Computed values

r²SCAN gives orthorhombic Ag<sub>3</sub>Sn (+2% biaxial strain in the (001) plane) (remark: without LO-TO splitting) a highest Γ-point phonon frequency of 140 cm^-1.
PET-MAD-S 1.6 (machine-learned potential) gives Ti<sub>2</sub>Cr (Cmcm) (+2.4% uniaxial strain along [010], other dimensions held) (remark: without LO-TO splitting) a highest Γ-point phonon frequency of 264 cm^-1.
PET-OMat-S (machine-learned potential) gives ordered Cs<sub>2</sub>CdSn<sub>0.5</sub>Si<sub>0.5</sub> (Amm2) (on the lattice of Cs4Zn2SnSi) (remark: without LO-TO splitting) a highest Γ-point phonon frequency of 286 cm^-1.
GGA-PBEsol predicts that Ga<sub>6</sub>AlAsSb<sub>6</sub> (Imm2) (+0.5% uniaxial strain along [100]) (remark: without LO-TO splitting) has a highest Γ-point phonon frequency of 320 cm^-1.
PET-OMAD-S (machine-learned potential) predicts that Pb<sub>2</sub>SnSe<sub>3</sub> (P-3m1) (remark: without LO-TO splitting) has a highest Γ-point phonon frequency of 142 cm^-1.
optPBE-vdW predicts that Zn<sub>2</sub>SbBr (I-42d) (remark: without LO-TO splitting) has a highest Γ-point phonon frequency of 230 cm^-1.
PET-OMAD-S (machine-learned potential) predicts that Lu<sub>3</sub>Al (Pm-3m) (remark: without LO-TO splitting) has a highest Γ-point phonon frequency of 198 cm^-1.
r²SCAN+D3(BJ) predicts that CoAsO<sub>4</sub> (C2/m) (-1.2% biaxial strain in the (100) plane) (remark: without LO-TO splitting) has a highest Γ-point phonon frequency of 706 cm^-1.